Calculated properties

GGA-PBEsol gives BaSrMo2O8 (space group Pm) a transverse speed of sound in a polycrystal of 1.868 km/s and an elastic Debye temperature of 247.5 K.
PET-OMat-S (machine-learned potential) predicts that Ti10AlGa (space group C2/m) has a transverse speed of sound in a polycrystal of 2.809 km/s and an elastic Debye temperature of 366.3 K.
SevenNet-0 (machine-learned potential) predicts that lutetium scandium hafnium germanide (LuScHf₂Ge₈) (space group Cm, no. 8) has a transverse speed of sound in a polycrystal of 1.878 km/s and an elastic Debye temperature of 235.7 K.
GGA-PBEsol gives Sc₂AsPO₆ (space group R3m, no. 160) a transverse speed of sound in a polycrystal of 2.859 km/s and an elastic Debye temperature of 395.8 K.
r2SCAN+D3(BJ) gives strontium manganese arsenide (SrMnAs) (space group P4/nmm, no. 129) (remark: not the ground state; doubtful: it relaxed to a cell whose proportions differ from the given one's by over 8%) a transverse speed of sound in a polycrystal of 2.103 km/s and an elastic Debye temperature of 233.9 K.
LDA predicts that Ca₂HgO₂Cl₂ (space group C2/m, no. 12) has a transverse speed of sound in a polycrystal of 2.163 km/s and an elastic Debye temperature of 270.5 K.
GGA-PBEsol predicts that PtRh2Ga (space group Cmmm) has a transverse speed of sound in a polycrystal of 2.818 km/s and an elastic Debye temperature of 389.5 K.
PET-OMat-S (machine-learned potential) predicts that SrNiRuSiGe (space group C222₁, no. 20) has a transverse speed of sound in a polycrystal of 2.898 km/s and an elastic Debye temperature of 362.9 K.